{"compound": "hexagonal Co3Al", "space_group": "P-6m2", "method": "PBEsol", "cell length a [Å]": 2.566, "lattice parameter c [Å]": 7.774, "density ρ [g/cm^3]": 7.631, "average nearest-neighbor distance [Å]": 2.429, "minimum distance between any two atoms [Å]": 2.413}
{"compound": "cubic Y6In2O", "space_group": "Fm-3m", "method": "r2SCAN", "cell length a [Å]": 9.688}
{"compound": "Ti3Sn6S6P2Se10", "space_group": "Cm", "system": "middle pair", "method": "rVV10", "cell length a [Å]": 12.83, "lattice parameter b [Å]": 11.37, "lattice parameter c [Å]": 9.017, "closest separation of the P atom pair [Å]": 4.864}
{"compound": "orthorhombic Au6Cu5", "space_group": "Immm", "system": "Zn at the Au position (ZnAu) (next to 5 Au and 6 Cu), on 1 of 18 sublattice sites", "method": "r2SCAN", "cell length a [Å]": 4.012, "lattice parameter b [Å]": 6.983, "lattice parameter c [Å]": 11.94, "mean dopant–neighbour distance over the 11 closest atoms [Å]": 2.736, "relative change in volume per atom [%]": -0.735}
{"compound": "orthorhombic In3Ga2PSb4", "space_group": "Imm2", "system": "Sn at the Sb position (SnSb) (site 1 of 4), on 1 of 12 sublattice sites", "method": "r2SCAN", "cell length a [Å]": 4.388, "lattice parameter b [Å]": 4.423, "lattice parameter c [Å]": 31.56, "mean dopant–neighbour distance over the 4 closest atoms [Å]": 2.629, "relative change in volume per atom [%]": 0.016}
{"compound": "monoclinic TiVCl6", "space_group": "C2/m", "method": "r2SCAN+D3(BJ)", "cell length a [Å]": 6.137, "lattice parameter b [Å]": 10.63, "lattice parameter c [Å]": 5.883}
{"compound": "tetragonal SrAu2Ag2", "space_group": "I4/mmm", "system": "In at the Ag position (InAg), on 1 of 10 sublattice sites", "method": "r2SCAN", "cell length a [Å]": 4.190, "lattice parameter c [Å]": 13.01, "mean dopant–neighbour distance over the 8 closest atoms [Å]": 2.904, "relative change in volume per atom [%]": 0.797}
{"compound": "rhombohedral Rb3Na2AuSb2", "space_group": "R-3m", "system": "Bi at the Sb position (BiSb), on 1 of 8 sublattice sites", "method": "r2SCAN", "cell length a [Å]": 5.809, "lattice parameter c [Å]": 28.40, "average distance from the dopant atom to the nearest neighboring atom [Å]": 2.765, "relative change in volume per atom [%]": 0.615}